Computed values

With r²SCAN+rVV10, we obtain for C13H8F2N4S [C2/c] an electron mass (at 26° from [101]) of 3.4 m_e, an electron mass (along b) of 3.5 m_e and an electron mass (at 14° from [10−1]) of 9.7 m_e.

Calculations on InGaSe₃ [Cmc2₁, No. 36] with r²SCAN+rVV10 yield an electron mass (along a) of 0.14 m_e, an electron mass (along b) of 0.17 m_e and an electron mass (along c) of 0.17 m_e.

Calculations on In₂Te₅(I) [Cc, No. 9] with r²SCAN+rVV10 yield an electron mass (normal to the bc plane) of 0.18 m_e, an electron mass (along c) of 0.39 m_e and an electron mass (along b) of 0.98 m_e.

Calculations on Li₂AgP₂O₇ [C2/c, No. 15] with r²SCAN yield an electron mass (at 2° from c) of 13 m_e, an electron mass (along b) of 25 m_e and an electron mass (at 2° from the normal to the bc plane) of 38 m_e.

With r²SCAN+rVV10, we obtain for Os₂NBr₈ [P1̄, No. 2] an electron mass (at 13° from [1−10]) of 3.6 m_e, an electron mass (at 15° from [11−1]) of 11 m_e and an electron mass (at 14° from [111]) of 15 m_e.

Calculations on ErFe₃(BO₃)₄ [R32, No. 155] with r²SCAN+U yield an electron mass (in the ab plane) of 29 m_e and an electron mass (along c) of 24 m_e.

Calculations on AcBeGeH [P3m1, No. 156] with r²SCAN yield an electron mass (in the ab plane) of 0.90 m_e and an electron mass (along c) of 0.52 m_e.

Calculations on Rb₄OsO₄ [I4/m, No. 87] with r²SCAN yield an electron mass (in the ab plane) of 19 m_e.

Calculations on CsTm₂Cu₃Se₅ [Cmcm, No. 63] with r²SCAN yield an electron mass (along a) of 0.24 m_e, an electron mass (along b) of 1.5 m_e and an electron mass (along c) of 1.7 m_e.

Calculations on PtS2 [Pbca] with r²SCAN+rVV10 yield an electron mass (along b) of 0.45 m_e, an electron mass (along a) of 0.63 m_e and an electron mass (along c) of 1.4 m_e.

Calculations on C₃₀H₂₄Cl₆N₄O₈Zn₂ [P1̄, No. 2] with r²SCAN+rVV10 yield an electron mass (along a) of 8.4 m_e.

With r²SCAN+rVV10, we obtain for Ca₂YPaSb₄ [P2/m, No. 10] an electron mass (at 3° from [101]) of 0.34 m_e, an electron mass (along b) of 0.37 m_e and an electron mass (at 4° from [10−1]) of 1.8 m_e.

Calculations on TlWBr₃Cl₃ [Cm, No. 8] with r²SCAN+U+rVV10 yield an electron mass (at 12° from the normal to the ab plane) of 1.2 m_e, an electron mass (along b) of 1.6 m_e and an electron mass (at 12° from a) of 1.8 m_e.

Calculations on Li3Sc3USe8 [R-3m] with r²SCAN yield an electron mass (in the ab plane) of 1.8 m_e.

Calculations on Ba2Sr3CaMg2Si4O16 [Pm] with r²SCAN yield an electron mass (along b) of 0.40 m_e, an electron mass (along c) of 0.41 m_e and an electron mass (along a) of 0.53 m_e.

With r²SCAN, we obtain for NaB₁₅ [I2₁2₁2₁, No. 24] an electron mass (along a) of 0.29 m_e, an electron mass (along c) of 1.3 m_e and an electron mass (along b) of 1.7 m_e.